| Compound | Symmetry | Method | Remark | Result |
|---|---|---|---|---|
| Cs3NbCl8 | #186 | r2SCAN+rVV10 | - | bulk modulus 14 GPa |
| Hf5Fe4Pd | #123 | r2SCAN | - | fractional change in magnetic moment per fractional change in volume 3.48; hydrostatic bulk modulus 152 GPa |
| KSeH | #160 | r2SCAN+rVV10 | - | minimum hydrogen–selenium bond distance d_min 1.47 Å; minimum potassium–selenium bond distance d_min 3.37 Å |
| Rb4Au6Se3S2 | P31m | r2SCAN+rVV10 | - | calculated smallest direct gap 2.30 eV; calculated SOC-corrected band gap 2.14 eV |
| Ba6Au2Zn | Fmmm | r2SCAN+rVV10 | - | hyperbolic bandwidth 0.00 eV; mean imaginary part of the interband dielectric function from 800 to 2500 nm 22 |
| Mg4RhPd | P4/mmm | r2SCAN | metallic, and in good metals electrons carry most of the heat | K/G 1.66; speed of sound (longitudinal) 5.04 km s⁻¹; transverse sound velocity 2.92 km s⁻¹; Debye sound velocity v_D 3.24 km s⁻¹; Debye temperature θ_D 372 K; theoretical minimum κ_L 0.90 W/(m·K) |
| CaLaY2S4 | #10 | r2SCAN | - | fraction of daylight transmitted by a 10-nm-thick film 79 %; hyperbolic bandwidth 0.00 eV; mean imaginary part of the interband dielectric function from 800 to 2500 nm 12 |
| FeNi14Ir | #38 | r2SCAN | - | heat of formation 0.0 eV/atom |
| Na2Hg(SO4)2 | C2/c | r2SCAN | - | modulus of the sulfur nuclear quadrupole coupling e²Qq/h 1.92 MHz; highest S NQR frequency 1.10 MHz |
| Bi5In2O12 | #12 | r2SCAN | - | atomic volume 14 Å3/atom |
| NiMn2V3(PO4)6 | #146 | r2SCAN+U | - | heat of formation -2.4 eV/atom |
| La3PdAg3 | Imm2 | r2SCAN | - | atomic volume 27 Å3/atom |
| SbTe2 | #164 | r2SCAN+rVV10 | - | Fermi-level density of states 0.68 per eV per atom |
| Ba2BiZnO5 | Cmc21 | r2SCAN | - | CIE 1976 lightness 46; CIELAB a* -2; b* 0.00; chroma C* 2 |
| MgZr(BO3)2 | #148 | r2SCAN | - | zz component of the O electric-field-gradient tensor in its principal axis system -5.73 ×10²¹ V/m²; EFG asymmetry parameter η at the O site 0.91; modulus of the oxygen nuclear quadrupole coupling e²Qq/h 3.55 MHz; highest O NQR frequency 0.952 MHz |
| Ba8RhAu2Ga | #65 | r2SCAN | - | Fermi-level density of states 0.82 per eV per atom |